Crystal & Symmetry & Case & Theory & Remark & Result \\
\hline
decomposition of surface-bound RuO₃ to surface-bound RuO₂ and O on Ru(0001) with 3.9 coadsorbed C atoms per nm² & - & 1.02 nm² cell & harmonic transition-state theory on r2SCAN+rVV10//rev-vdW-DF2 & the same calculation in rev-vdW-DF2 missed its lab check on clean surfaces' barriers; the layer rearranges into a higher form than its reference, and a lower one may exist; an adsorbed state may be short-lived; the search may have missed a lower arrangement of the layer & log10 of the forward rate constant in s⁻¹ at 200 °C 10.7; log10 of the forward rate constant in s⁻¹ at 300 °C 11.2; log10 of the forward rate constant in s⁻¹ at 400 °C 11.5 \\
ordered Si₀.₅Ge₀.₅ & F4̄3m, no. 216 & Ge PKA, bonded to 4 Si, 144-atom cell at 0 K, kicked along [-0.08 -1 -0.75], 33° from pointing at a bonded neighbour, on a line that passes 0.6 Å from the Ge atom 3.9 Å ahead, one trajectory after a recoil of 17.2 eV & r2SCAN molecular dynamics & - & potential energy relative to the perfect crystal at 60.37 fs 10.89 eV; potential energy relative to the perfect crystal at 91.18 fs 13.81 eV; potential energy relative to the perfect crystal at 134.94 fs 13.94 eV; potential energy relative to the perfect crystal at 199.42 fs 11.06 eV; potential energy relative to the perfect crystal at 296.75 fs 7.69 eV; potential energy relative to the perfect crystal at 444.75 fs 8.64 eV \\
gaseous TiCl(NH2)2⁻ & - & triplet, anion of: diamidochlorotitanium & ωB97X-D3(BJ) & a ground state's spin is unsure & distance between Ti and Cl 2.397 Å; center-to-ligand Ti-N separation 2.006 Å; smallest Cl–Ti–N bond angle 118 degrees; largest chlorine–titanium–nitrogen bond angle 126 degrees; angle subtended at Ti by two N atoms 116 degrees \\
amorphous SiOCN with 11% H (modelled as Si40O40N18C10H14) & - & one Cl2 molecule & transition-state theory on r2SCAN on r2SCAN+rVV10 geometries & not checked against measurements; the glass is a bond-switching model; may hold only below about 10^4 Pa; for the intact gas, which may also react with the glass; may be too low, as a cell with no path isn't counted; uncertain by an order of magnitude or more; a real film may be far more permeable & log₁₀[P/(mol m⁻¹ s⁻¹ Pa⁻¹)] for the dilute gas at 25 °C, 2-cell median -31.5 \\
a free-standing (011) film of 5 cation layers cut from polar orthorhombic (Pmn21) HfO2 & - & indexed on a 3.4 × 5.1 × 3.8 Å cell, in-plane lattice relaxed, with areas as cut, bare, faces named by its polarization as cut & r2SCAN+rVV10 & not checked against measurements; the film left that phase as it relaxed, and what it became depends on the search & surface excess energy per unit area relative to the parent crystal, averaged over both sides 1.071 J m-2; relative energy ΔE referenced to monoclinic P21/c bulk 400.3 meV per cation; vacuum level of the positively polarized surface relative to the negatively polarized surface 0.00 eV \\
cubic Dy₂O₃ & - & Ta interstitial (Taᵢ) & DD-RSH-CAM & - & r_min(Ta–O), charge state q = -1 2.31 Å \\
the gas-phase reaction SiMe3(O2CH) → SiHMe3 + CO2 & - & - & r2SCAN-D4//PBE0-D3(BJ) & not checked against measurements & enthalpy of reaction at 298 K 79.5 kJ/mol \\
rutile TiO₂ & - & (111) film strained 50% of the way to the lattice of MoO2, space group C2/c, the ideal rutile cell's axes a ≤ b & r2SCAN+rVV10 & this method missed its lab check; r2SCAN+rVV10 missed a lab check of how strain shifts anatase's soft mode; undoped rutile TiO2 comes out much too soft & polar soft-mode frequency ωSM along a 102 cm⁻¹; soft-mode frequency along the b axis 102 cm⁻¹; c-axis soft-mode frequency 86 cm⁻¹; relative contribution of the soft mode to the lattice dielectric constant along a 0.28; soft-mode fraction of the ionic dielectric constant along b 0.28; Δε_soft/ε_ion along c 0.40 \\
γ-CuTi-type ZrAg & - & r2SCAN structure & HSE06 & - & ballistic-limit conductance per cross-sectional area, current crossing the (001) plane 0.433 ×10¹⁵ S/m²; ballistic-limit conductance per cross-sectional area, current crossing the (100) plane 0.583 ×10¹⁵ S/m²; ballistic-limit conductance per cross-sectional area, current crossing the (110) plane 0.557 ×10¹⁵ S/m²; ballistic-limit conductance per cross-sectional area, current crossing the (101) plane 0.563 ×10¹⁵ S/m²; ballistic-limit conductance per cross-sectional area, current crossing the (111) plane 0.554 ×10¹⁵ S/m² \\
gas-phase dissociative ionization e⁻ + AsH2(NMe2) → AsH2 + NMe2⁺ + 2 e⁻ & - & - & CCSD(T)//ωB97X-D3(BJ) & not checked against measurements; a ground state's spin is unsure; the ion is taken intact, though it has a lower isomer & thermochemical reaction threshold ΔE(0 K) 11.24 eV \\
polar Pca2₁ Hf₀.₅Zr₀.₅O₂ with cation-site fractions of 12.5% La and 6.25% W & - & stress-free, one quasi-random Hf13Zr13La4W2O64 cell, single domain, axis 1 the long one and 3 along the polarization as counted from fluorite & PBEsol & not checked against measurements & elastic tensor component C44 68 GPa; elastic tensor component C55 57 GPa; elastic tensor component C66 88 GPa \\
isolated neutral Sc–Ba atom pair & - & lowest electronic state found, spin-unrestricted & scalar-relativistic r2SCAN & - & ⟨S²⟩(R = 0.25 Å) 0.76; ⟨S²⟩(R = 0.3 Å) 0.90; ⟨S²⟩(R = 0.35 Å) 3.76; ⟨S²⟩(R = 0.4 Å) 1.76; ⟨S²⟩(R = 0.45 Å) 3.76; ⟨S²⟩(R = 0.5 Å) 3.75 \\
H-covered 4H-SiC(0001) & - & reaction SiH2Cl2(g) + H* → SiH2Cl* + HCl(g) (exchange with a surface group; the two bonds swap partners) at a surface Si atom, 0.98 nm² cell & ωB97M-V//r2SCAN+rVV10 with a CCSD(T) cluster correction & not checked against measurements & activation energy from the adsorbed state 3.35 eV; ETS − E(separated reactants) 3.10 eV; Ea,rev (from adsorbed products) 2.28 eV; energetic span of the reaction path, desorption included (largest rise from any state to a later one) 3.35 eV \\
dissociative electron attachment to gas-phase MoF₄Cl yielding MoF₄⁻ + Cl & - & - & B2GP-PLYP-D3(BJ)//ωB97X-D3(BJ) & not checked against measurements & thermochemical reaction threshold ΔE(0 K) 0.28 eV \\
isolated neutral Cu–Ir atom pair & - & lowest electronic state found, relative to the separate atoms & scalar-relativistic r2SCAN & not checked against measurements; lacks spin-orbit coupling, which matters here & interaction energy ΔE_int at 1.6 Å 6.824 eV; interaction energy ΔE_int at 1.8 Å 0.497 eV; interaction energy ΔE_int at 2 Å -1.864 eV; interaction energy ΔE_int at 2.2 Å -2.517 eV \\
adsorbed HF on the clean (001) face of tetragonal W₂N (isostructural with β-Mo₂N) & - & coverage 0.68 per nm², reacted: split into F (on W) and H (on W), 1 F-H bond opened & r2SCAN+rVV10 & this method missed its lab check; the surface is metastable, as it has a lower form; other products may be lower & reactive adsorption energy E_ads vs. gas-phase adsorbate (more negative = stronger binding) -2.70 eV \\
Ni_3 adsorbed on a 2D h-BN monolayer & - & lowest form found, unreacted with the surface & PBEsol & the same calculation in r2SCAN+rVV10 missed its lab check & per-atom dissociation energy of the supported cluster into isolated adatoms 1.20 eV; energy to remove one atom from the cluster as an isolated adatom 2.38 eV; E/atom above the bulk metal 2.73 eV; binding energy per atom relative to free atoms (positive = bound) 2.73 eV \\
gas-phase dissociation SnH(NMe2)2⁻ → SnH(NMe2)⁻ + NMe2 & - & - & ωB97M-V//ωB97X-D3(BJ) & not checked against measurements & dissociation energy at 0 K 2.43 eV \\
gas-phase dissociative electron attachment e⁻ + Ge(OH)(Me-amd) → Ge(Me-amd) + OH⁻ & - & Me-amd: N,N'-dimethylacetamidinato & B2GP-PLYP-D3(BJ)//ωB97X-D3(BJ) & not checked against measurements & thermochemical reaction threshold ΔE(0 K) 2.39 eV \\
isolated neutral F–Cu atom pair & - & lowest electronic state found, head-on collision, by centre-of-mass energy & scalar-relativistic Hartree-Fock & not checked against measurements & closest-approach distance at 1000 eV 0.3984 Å; closest-approach distance at 3000 eV 0.256 Å \\
amorphous SiO₂ with 4.1 OH/nm² & - & reaction O-H* + Ru(dmbd)(CO)3 → O-Ru(CO)3(dmbd·H)* (Ru(dmbd)(CO)3 = tricarbonyl(2,3-dimethylbutadiene)ruthenium) at a full inhibitor layer of butylphosphonic acid (bound by BuPO3H2 + OH* → PC4H10O3* + H2O; 3.4 per nm²), less one molecule per cell,, 1.45 nm² cell, gas at 10 Pa & transition-state theory on ωB97M-V//r2SCAN+rVV10 & not checked against measurements; an unconfirmed saddle; one patch of a glass that a learned potential made; the product can fall back, so it assumes a further step that takes 1 s; the slab has a lower form; with estimated vibrations & log10 of the net turnover frequency in s⁻¹ at 150 °C, neglecting competing reactions -16.6; log10 of the net turnover frequency in s⁻¹ at 250 °C, neglecting competing reactions -16.1; log10 of the net turnover frequency in s⁻¹ at 350 °C, neglecting competing reactions -15.7 \\
In-Ga-O in the amorphous phase (In:Ga at. ratio 1:5) & - & O atom (bonded to 1 In and 2 Ga; 3.50 Å from the defect) at interstitial H (charge -1; as H on metal; nearest metals Ga at 1.7 Å, Ga at 1.8 Å, Ga at 2.3 Å, Ga at 2.8 Å and In at 3.3 Å) & HSE06 on r2SCAN geometries & such values missed their lab check; a learned potential made the glass; usually not the lowest form at this charge & ¹⁷O C_Q 5.77 MHz \\
wurtzite BeO & - & In at the Be position (In(Be)), charge -1, no free-carrier scattering, 1e20 defects/cm³, averaged over directions & HSE06 (partly with r2SCAN force constants) + T-matrix and Boltzmann transport & the same calculation in r2SCAN missed its lab check on dopants that give free carriers; the defect's scattering is probably a little low; from a small supercell, whose images affect the defect strongly & phonon thermal conductivity at room temperature with mean free paths limited to 20 nm by boundary scattering 36.9 W/(m K); phonon thermal conductivity at room temperature with mean free paths limited to 100 nm by boundary scattering 66.2 W/(m K); phonon thermal conductivity at room temperature with mean free paths limited to 1000 nm by boundary scattering 89.1 W/(m K) \\
the gas-phase reaction RuO4 + SiH3NHSiH3 → RuO3(N(SiH3)2)(OH) & - & second reactant: a molecular model of an imide bridge; surface modeled: silicon nitride & CCSD(T)//ωB97X-D3(BJ) & not checked against measurements; spin-contaminated; part of the path wasn't followed, so the barrier may be higher & enthalpy of activation at 298 K (singlet pathway, from separated reactants) 110.5 kJ/mol \\